Computed values

At the GGA-PBEsol level, ZnHg<sub>2</sub>Pb<sub>3</sub>Te<sub>6</sub> in P3m1, No. 156 shows a volume of 38.0 Å^3/atom.

At the MACE-MPA-0 (machine-learned potential) level, STO in Amm2, No. 38 shows an energy relative to the P4mm phase of -0.36 meV/atom.

According to PET-OMat-S (machine-learned potential), Al<sub>2</sub>GaAsSb<sub>2</sub> in Imm2, No. 44 (at a pressure of 3 GPa) has a volume of 26.5 Å^3/atom.

At the CHGNet 0.3.0 (machine-learned potential) level, Zr<sub>4</sub>HfC<sub>2</sub>N<sub>3</sub> in R3m, No. 160 (at a pressure of 8 GPa) shows a volume of 12.1 Å^3/atom.

At the r²SCAN level, Sc2BN3 in P-3m1 shows a volume of 9.4 Å^3/atom.

According to PET-OMAD-S+D3(BJ) (machine-learned potential), Ga<sub>8</sub>N<sub>5</sub>P<sub>3</sub> in P3m1, No. 156 has a volume of 13.9 Å^3/atom.

At the GGA-PBE level, a sheet of WV2S6 shows a formation energy from the elements of -0.85 eV per atom.

According to GGA-PBEsol, ordered MgSe<sub>0.25</sub>Te<sub>0.75</sub> in P3m1, No. 156 has a volume of 31.5 Å^3/atom.

At the MACE-MPA-0 (machine-learned potential) level, ordered NiGe<sub>0.5</sub>Si<sub>0.5</sub> in P2<sub>1</sub>/m, No. 11 (+2.4% equibiaxial strain in (001)) shows a total energy per atom referenced to zero strain of 9.084 meV/atom and a mean in-plane stress (negative in compression) of 4.532 GPa.

According to GGA-PBE, aluminum oxide in R3m, No. 160 (-3% biaxial (0001) strain at constant perpendicular cell length) has a calculated bandgap of 4.64 eV. Experiment gives unstrained Al2O3 (α, R-3c) a band gap of 8.7 eV (single crystal).

At the GGA-PBEsol level, GaSbAs<sub>2</sub> in R3m, No. 160 shows a mass density of 5.460 g/cm^3, a ⟨d<sub>NN</sub>⟩ of 2.575 angstrom, a unit-cell edge length a of 4.607 angstrom, a length of lattice vector c of 16.95 angstrom and a mean distance between the antimony site and the 4 closest atoms of 2.658 angstrom.

According to Stillinger-Weber (force field), ordered HgSe<sub>0.5</sub>Te<sub>0.5</sub> in P3m1, No. 156 has a volume of 30.8 Å^3/atom.

At the PET-OMat-S (machine-learned potential) level, HgNa<sub>3</sub> in Fm-3m, No. 225 (remark: without LO-TO splitting) shows a highest optical phonon frequency at Γ of 139 1/cm.

At the r²SCAN level, orthorhombic ZnSiN2 in Pna21 (+2.4% biaxial strain in the (010) plane, other dimensions held) shows a calculated bandgap of 3.53 eV.

At the GGA-PBEsol level, ReO3-type molybdenum(VI) oxide in Pm-3m, No. 221 shows a polycrystalline longitudinal sound velocity of 9.293 km s⁻¹, a transverse sound velocity v<sub>t</sub> of the polycrystalline aggregate of 5.149 km s⁻¹ and a Debye temperature derived from elastic moduli of 715.2 K. When MoO3 (Pnma) is measured, the Debye temperature is 340 K (calorimetric, specific heat).

At the MACE-MPA-0 (machine-learned potential) level, Na6CSe in P-6m2 (remark: without LO-TO splitting) shows a highest optical phonon frequency at Γ of 313 1/cm.